Relaxed structures from a DFT study of CO adsorbed on Al/Co-terminated CoAl(110) precovered with 6.6 O per nm²

They can include metastable forms and reference structures, such as a clean host or a free molecule. Learned potentials proposed many of the starting structures, and made any amorphous part.

A slab (Al32CCo32O7), relaxed in rev-vdW-DF2 with the first 32 atoms held:
72
Lattice="9.8332 0 0 -3.2777 9.2708 0 0 0 22.5" pbc="T T F"
Al 0 0 6
Co 2.458 0 6
Al 4.917 0 6
Co 7.375 0 6
Co -0.819 2.318 6
Al 1.639 2.318 6
Co 4.097 2.318 6
Al 6.555 2.318 6
Al -1.639 4.635 6
Co 0.819 4.635 6
Al 3.278 4.635 6
Co 5.736 4.635 6
Co -2.458 6.953 6
Al 0 6.953 6
Co 2.458 6.953 6
Al 4.917 6.953 6
Co 0.819 1.159 8.007
Al 3.278 1.159 8.007
Co 5.736 1.159 8.007
Al 8.194 1.159 8.007
Al 0 3.477 8.007
Co 2.458 3.477 8.007
Al 4.917 3.477 8.007
Co 7.375 3.477 8.007
Co -0.819 5.794 8.007
Al 1.639 5.794 8.007
Co 4.097 5.794 8.007
Al 6.555 5.794 8.007
Al -1.639 8.112 8.007
Co 0.819 8.112 8.007
Al 3.278 8.112 8.007
Co 5.736 8.112 8.007
Al 9.828 0.002 9.971
Al 1.647 2.315 9.997
Co 4.101 2.304 10.008
Al 6.57 2.325 10.019
Al -1.628 4.627 9.97
Al 3.277 4.633 9.996
Co 5.748 4.644 10.004
Al 0.011 6.942 9.987
Co -2.462 6.966 9.999
Co 2.454 6.952 10.042
Al 4.901 6.958 9.994
Co -0.826 9.257 10.007
Al 1.652 9.263 9.992
Co 7.386 0.005 10.055
Co 9.008 2.325 10.069
Co 0.83 4.623 10.051
Co 0.827 1.113 11.833
Co -0.829 5.769 11.827
Co 5.672 1.197 11.9
Co 2.516 3.436 11.897
Co 4.144 5.75 11.89
Co 0.807 8.107 11.869
Co 5.779 8.106 11.853
Al 4.901 3.474 12.05
Co 7.338 3.603 12.022
Al 6.511 5.784 12.124
Al 3.266 1.198 12.155
Al 3.292 8.117 12.243
Al 8.145 1.22 12.304
Al -1.599 8.112 12.256
Al -0.056 3.439 12.409
Al 1.601 5.815 12.357
O 6.934 7.225 13.134
O 6.863 0.338 13.195
O -0.248 1.821 13.194
O 1.329 4.25 13.194
O 3.005 6.603 13.167
O -0.324 8.999 13.17
C 7.298 3.608 13.761
O 7.259 3.621 14.92

A slab (Al32CCo32O7), relaxed in rev-vdW-DF2 with the first 32 atoms held:
72
Lattice="9.8332 0 0 -3.2777 9.2708 0 0 0 22.5" pbc="T T F"
Al 0 0 6
Co 2.458 0 6
Al 4.917 0 6
Co 7.375 0 6
Co -0.819 2.318 6
Al 1.639 2.318 6
Co 4.097 2.318 6
Al 6.555 2.318 6
Al -1.639 4.635 6
Co 0.819 4.635 6
Al 3.278 4.635 6
Co 5.736 4.635 6
Co -2.458 6.953 6
Al 0 6.953 6
Co 2.458 6.953 6
Al 4.917 6.953 6
Co 0.819 1.159 8.007
Al 3.278 1.159 8.007
Co 5.736 1.159 8.007
Al 8.194 1.159 8.007
Al 0 3.477 8.007
Co 2.458 3.477 8.007
Al 4.917 3.477 8.007
Co 7.375 3.477 8.007
Co -0.819 5.794 8.007
Al 1.639 5.794 8.007
Co 4.097 5.794 8.007
Al 6.555 5.794 8.007
Al -1.639 8.112 8.007
Co 0.819 8.112 8.007
Al 3.278 8.112 8.007
Co 5.736 8.112 8.007
Al 0.007 0.003 9.985
Co 2.452 0.004 9.996
Al 1.638 2.31 9.985
Co 4.092 2.32 10
Al 6.57 2.305 10.006
Al -1.622 4.625 10.006
Al 3.285 4.636 9.988
Co 5.747 4.628 10.02
Al 0.015 6.942 9.98
Co 2.466 6.947 10.038
Al 4.918 6.946 9.988
Co 7.371 6.957 10
Al 1.655 9.26 9.98
Co 7.374 0.001 10.057
Co 9.007 2.322 10.055
Co 0.818 4.636 10.057
Co 2.412 3.506 11.84
Co 5.693 8.145 11.84
Co 0.723 8.18 11.836
Co 0.882 1.115 11.873
Co 5.657 1.181 11.882
Co 4.129 5.772 11.886
Co -0.867 5.861 11.882
Co 7.279 3.544 11.999
Al 4.863 3.528 12.147
Al 6.489 5.827 12.147
Al 3.215 1.172 12.183
Al -1.672 8.167 12.184
Al 8.143 1.257 12.363
Al -0.11 3.492 12.363
Al 1.554 5.879 12.351
Al 3.17 8.164 12.351
O 4.464 2.064 13.144
O -2.097 6.692 13.144
O -0.224 1.896 13.181
O 1.275 4.301 13.156
O 2.986 6.58 13.175
O 4.564 8.952 13.156
C 7.234 3.574 13.737
O 7.199 3.598 14.896

A slab (Al32CCo32O7), relaxed in rev-vdW-DF2 with the first 32 atoms held:
72
Lattice="9.8332 0 0 -3.2777 9.2708 0 0 0 22.5" pbc="T T F"
Al 0 0 6
Co 2.458 0 6
Al 4.917 0 6
Co 7.375 0 6
Co -0.819 2.318 6
Al 1.639 2.318 6
Co 4.097 2.318 6
Al 6.555 2.318 6
Al -1.639 4.635 6
Co 0.819 4.635 6
Al 3.278 4.635 6
Co 5.736 4.635 6
Co -2.458 6.953 6
Al 0 6.953 6
Co 2.458 6.953 6
Al 4.917 6.953 6
Co 0.819 1.159 8.007
Al 3.278 1.159 8.007
Co 5.736 1.159 8.007
Al 8.194 1.159 8.007
Al 0 3.477 8.007
Co 2.458 3.477 8.007
Al 4.917 3.477 8.007
Co 7.375 3.477 8.007
Co -0.819 5.794 8.007
Al 1.639 5.794 8.007
Co 4.097 5.794 8.007
Al 6.555 5.794 8.007
Al -1.639 8.112 8.007
Co 0.819 8.112 8.007
Al 3.278 8.112 8.007
Co 5.736 8.112 8.007
Co 2.445 0.011 10.026
Al 4.904 0.001 9.972
Co -0.811 2.31 10.001
Al 1.647 2.328 9.996
Co 4.105 2.321 10.045
Al 6.57 2.314 10.002
Al -1.635 4.633 9.999
Al 3.295 4.634 9.982
Co 5.745 4.622 10.047
Co 0.824 4.667 10.004
Al 4.92 6.927 10.006
Al -0.019 6.962 9.981
Co 2.464 6.961 10.03
Co 7.361 6.951 10.048
Co 4.073 9.249 10.019
Al 6.553 9.266 9.995
Co 5.679 1.152 11.844
Co 0.759 8.155 11.827
Co 0.736 1.23 11.893
Co 7.502 3.402 11.896
Co 2.403 3.575 11.87
Co -0.764 5.776 11.886
Co 5.683 8.126 11.871
Co 4.094 5.752 11.981
Al 8.161 1.173 12.133
Al 0.023 3.502 12.075
Al 1.641 5.82 12.206
Al -1.689 8.143 12.238
Al 3.194 1.198 12.253
Al 3.229 8.033 12.324
Al 4.944 3.532 12.377
Al 6.516 5.771 12.362
O 1.911 0.362 13.192
O 4.529 1.973 13.162
O 6.412 4.174 13.2
O -1.944 6.622 13.154
O 1.771 7.371 13.176
O 4.501 8.995 13.151
C 4.061 5.788 13.715
O 4.04 5.801 14.876

A slab (Al32CCo32O7), relaxed in rev-vdW-DF2 with the first 32 atoms held:
72
Lattice="9.8332 0 0 -3.2777 9.2708 0 0 0 22.5" pbc="T T F"
Al 0 0 6
Co 2.458 0 6
Al 4.917 0 6
Co 7.375 0 6
Co -0.819 2.318 6
Al 1.639 2.318 6
Co 4.097 2.318 6
Al 6.555 2.318 6
Al -1.639 4.635 6
Co 0.819 4.635 6
Al 3.278 4.635 6
Co 5.736 4.635 6
Co -2.458 6.953 6
Al 0 6.953 6
Co 2.458 6.953 6
Al 4.917 6.953 6
Co 0.819 1.159 8.007
Al 3.278 1.159 8.007
Co 5.736 1.159 8.007
Al 8.194 1.159 8.007
Al 0 3.477 8.007
Co 2.458 3.477 8.007
Al 4.917 3.477 8.007
Co 7.375 3.477 8.007
Co -0.819 5.794 8.007
Al 1.639 5.794 8.007
Co 4.097 5.794 8.007
Al 6.555 5.794 8.007
Al -1.639 8.112 8.007
Co 0.819 8.112 8.007
Al 3.278 8.112 8.007
Co 5.736 8.112 8.007
Al 4.93 0.007 9.998
Co 7.385 0.002 10.039
Al 1.646 2.304 9.995
Co 4.081 2.318 10.037
Al 6.558 2.317 10.006
Al -1.635 4.625 9.985
Co 0.822 4.629 9.976
Al 3.282 4.638 10
Co 5.739 4.629 10.025
Co -2.428 6.942 10.032
Al 0.016 6.947 9.994
Co 2.455 6.957 10.024
Al 4.921 6.95 9.984
Co -0.82 9.265 10.025
Al 6.56 9.252 9.98
Co -0.821 2.327 10.052
Co 0.819 1.107 11.842
Co 5.772 1.154 11.914
Co 2.316 3.561 11.856
Co -0.719 5.7 11.864
Co 4.162 5.778 11.888
Co 0.803 8.147 11.871
Co 5.708 8.115 11.874
Co 7.299 3.55 12.002
Al 6.565 5.773 12.138
Al 8.126 1.121 12.214
Al 4.847 3.52 12.162
Al 1.719 5.971 12.246
Al -1.636 8.027 12.245
Al 3.281 8.174 12.19
Al 3.224 1.254 12.309
Al -0.192 3.296 12.347
O 0.857 4.584 12.975
O -0.395 8.961 13.141
O -0.314 1.731 13.221
O 4.573 2.056 13.179
O 3.065 6.681 13.203
O 6.869 7.229 13.164
C 7.272 3.527 13.74
O 7.242 3.514 14.9

A slab (Al32Co32O6), relaxed in rev-vdW-DF2 with the first 32 atoms held:
70
Lattice="9.8332 0 0 -3.2777 9.2708 0 0 0 22.5" pbc="T T F"
Al 0 0 6
Co 2.458 0 6
Al 4.917 0 6
Co 7.375 0 6
Co -0.819 2.318 6
Al 1.639 2.318 6
Co 4.097 2.318 6
Al 6.555 2.318 6
Al -1.639 4.635 6
Co 0.819 4.635 6
Al 3.278 4.635 6
Co 5.736 4.635 6
Co -2.458 6.953 6
Al 0 6.953 6
Co 2.458 6.953 6
Al 4.917 6.953 6
Co 0.819 1.159 8.007
Al 3.278 1.159 8.007
Co 5.736 1.159 8.007
Al 8.194 1.159 8.007
Al 0 3.477 8.007
Co 2.458 3.477 8.007
Al 4.917 3.477 8.007
Co 7.375 3.477 8.007
Co -0.819 5.794 8.007
Al 1.639 5.794 8.007
Co 4.097 5.794 8.007
Al 6.555 5.794 8.007
Al -1.639 8.112 8.007
Co 0.819 8.112 8.007
Al 3.278 8.112 8.007
Co 5.736 8.112 8.007
Al 0.007 0 9.987
Co 2.449 0.007 10.005
Co -0.811 2.311 10.044
Al 1.641 2.311 9.987
Co 4.091 2.322 10.001
Al 6.569 2.303 9.989
Al -1.62 4.628 9.989
Al 3.285 4.635 9.987
Co 5.726 4.642 10.005
Al 0.014 6.938 9.989
Co 2.467 6.947 10.044
Al 4.919 6.947 9.987
Co 7.369 6.957 10.001
Al 1.657 9.263 9.989
Co 7.376 -0.001 10.06
Co 0.82 4.635 10.06
Co 2.42 3.504 11.842
Co 7.27 3.55 11.84
Co 5.698 8.138 11.842
Co 0.714 8.187 11.841
Co 0.845 1.141 11.882
Co 5.665 1.209 11.891
Co -0.89 5.844 11.891
Co 4.123 5.776 11.882
Al 3.207 1.175 12.181
Al 4.879 3.538 12.181
Al 6.485 5.809 12.181
Al -1.677 8.173 12.182
Al 8.1 1.247 12.368
Al -0.115 3.535 12.368
Al 1.545 5.883 12.366
Al 3.163 8.171 12.366
O -0.301 1.951 13.186
O 4.443 2.074 13.155
O 1.305 4.293 13.161
O 2.976 6.587 13.185
O -2.113 6.708 13.155
O 4.582 8.927 13.161
